Within r2SCAN, substitutional beryllium on the nitrogen site in Nb2N (space group P-31m) (most stable of the symmetry-inequivalent sites, chemical-potential limits from the pure elements or the onset of spontaneous vacancies, other compounds neglected) (remark: not checked against measurements) is found to have a heat of solution of bulk beryllium at the Nb-rich limit of 0.84 eV and a heat of solution of bulk beryllium at the N-rich limit of 4.00 eV.
a single Au adatom on monolayer WSe2 under 1.5% of biaxial tension was studied in transition-state theory on rev-vdW-DF2 (remark: the same calculation in r2SCAN+rVV10 missed its lab check on barriers; the prefactor is assumed, and may be tenfold off; only a scale, as the barrier is under 3 kT), where its jump rate per path along the easiest diffusion direction at 25 °C equals 1e+12 s⁻¹, its jump rate per path along the easiest diffusion direction at 100 °C equals 1.8e+12 s⁻¹, its jump rate per path along the easiest diffusion direction at 250 °C equals 3.8e+12 s⁻¹ and its jump rate per path along the easiest diffusion direction at 400 °C equals 6.2e+12 s⁻¹.
Within r2SCAN, an extra Ta atom in amorphous Cu50Zr50 (relaxed from the largest voids, mean over sites) (remark: a learned potential made the glass) is found to have a Bader charge of Ta at the saddle point of the lowest-barrier hop of -0.46 e, a QTAIM atomic volume of Ta at the saddle point of the hop with the smallest migration barrier of 22.8 Å^3, a local magnetic moment of Ta at the transition state of the lowest-barrier jump of 0 μ_B and a Ta nearest-neighbor distance in the transition state of the easiest hop of 2.51 angstrom.
Within DD-PBE0 on HSE06 geometries, a substitutional tin atom complexed with a substitutional gold atom in diamond cubic Si (charge +1, spin 1, about C3v symmetry, nucleus: Si with 4 Si at 2.35 to 2.36 Å, 5.94 Å from the atom with the most spin, mean of 6 alike) (remark: the ground state is unsure; the isotropic part lacks core polarization) is found to have a ²⁹Si Fermi contact term of -7.01 MHz and an anisotropic HF interaction constant b for ²⁹Si (defined by A∥ = a + 2b) of -2.20 MHz.
A hydrogen interstitial defect complexed with substitutional calcium on the hafnium site in m-HfO2 (spin state with total moment 1 μB for defect charge 0 and 0 μB for defect charge -1) was studied in HSE06 + one-dimensional multiphonon theory (remark: one charge is never the lowest (negative U); the host also self-traps holes; from an extrapolated curve; near or past the s-wave limit, so it only shows fast capture; such values missed their lab check badly, and real capture can be far faster), where its σp(T = 300 K) for direct multiphonon capture of a hole at a defect of charge -1 equals 1e-13 cm², its σp(T = 150 K) for direct multiphonon capture of a hole at a defect of charge -1 equals 9.8e-14 cm², its σp(T = 450 K) for direct multiphonon capture of a hole at a defect of charge -1 equals 1e-13 cm², its direct multiphonon rate coefficient for hole capture at T = 300 K into the defect with initial charge q = -1 equals 6.9e-07 cm³/s and its activation energy of the hole capture cross section near 300 K for charge state -1 equals 0.00 eV.
the reaction Ru(Me-amd)2(CO)2* → Ru(Me-amd)2(CO)* + CO* on Ru(10-15) precovered with 5.9 CH3 per nm² (1.69 nm² cell, Me-amd: N,N'-dimethylacetamidinate) was studied in optB88-vdW//rev-vdW-DF2 (remark: the same calculation in rev-vdW-DF2 missed its lab check on clean surfaces' barriers; the layer rearranges into a higher form than its reference, and a lower one may exist; the saddle has no imaginary mode on a rigid slab; the search may have missed a lower arrangement of the layer), where its forward barrier Ea,fwd, referenced to the adsorbed reactant equals 0.46 eV.
Within HSE06 on r2SCAN geometries, an O atom (bonded to 1 In and 2 Ga; 3.34 Å from the defect) at interstitial H (charge -1; as a hydroxyl; nearest metals Zn at 2.3 Å, Zn at 2.4 Å, Ga at 2.7 Å, Zn at 2.9 Å and Ga at 3.0 Å) in amorphous In-Ga-Zn oxide (In:Ga:Zn = 2:1:3) (remark: such values missed their lab check; a learned potential made the glass; it may ionize in a larger cell; metals trap two of the electrons, and in HSE06 such forms are almost never as stable as charge +1) is found to have a ¹⁷O C_Q of 5.51 MHz.
Within r2SCAN, Cu on Zn's site at the perfect screw dislocation in ZnS (space group F-43m) (Burgers vector 1/2⟨110⟩, line along ⟨110⟩, core structure: shuffle set, in the middle of a six-membered ring, one defect per 15.2 Å of line) is found to have a shortest bond length of Cu at the dislocation core in the -1 charge state of 2.19 angstrom, a Löwdin atomic charge of Cu at the dislocation core (defect charge state -1) of 0.63 e, a separation between the most favourable binding site and the centre of the dislocation core in charge state -1 of 2.6 angstrom and a Voronoi excess volume, before segregation, of its most favourable core site at charge -1 of 0.8 %.
Within PBEsol, the band of the up-and-down vibration of H bonded to three Mo (mixed with the in-plane vibration of H bonded to three Mo; one mode per cell) at the reacting site after the step N2H4 → NHNH2* + H* (N2H4 dissociates at a bond to H) on bare molybdenum (110) substrate (1.1 nm² surface cell) (remark: such values missed their lab check in r2SCAN+rVV10; the product may have lower forms) is found to have a band position (harmonic approximation) of 1168 1/cm.
An O atom (bonded to N, and to Co of the surface) of intact adsorbed N2O on bare Co(0001) (coverage 1.19 per nm²) was studied in RPBE ΔSCF on r2SCAN+rVV10 geometries (remark: not checked against measurements; at best metastable, as a reacted form is lower), where its O 1s BE shift (after adding the work function of the surface without adsorbates, reference: O attached to N in N2O vapor) equals -6.68 eV.
Within LAK on r2SCAN geometries, F-43m GaSb containing 5.5×10²⁰ cm⁻³ of Si_Ga defects (3.12% of Ga sites) (ordered neutral dopants, r2SCAN+rVV10 lattice parameters of the pristine host, spin-orbit coupling neglected) (remark: not checked against measurements) is found to have an Ec(L) − E_CBM in the undoped host of 0.126 eV, a doping-induced shift of the L valley relative to the conduction band edge of 0.002 eV, an energy separation of the Δ valley at 0.81 ΓX from the conduction band edge in the undoped material of 0.455 eV and a shift in CB valley position relative to EC after doping, at 0.81 of the distance from the zone center to X of 0.025 eV.
the reaction CH3C(CH2)N* → CH3C(CH)N* + H* on NiSi(010) was studied in non-spin-polarized r2SCAN+rVV10//rev-vdW-DF2 in VASP (remark: the same calculation in rev-vdW-DF2 missed its lab check; these minima needn't be the lowest), where its Ea (forward, from the last local minimum before the TS) equals 0.804 eV and its reverse barrier from the local minimum just after the transition state equals 0.455 eV.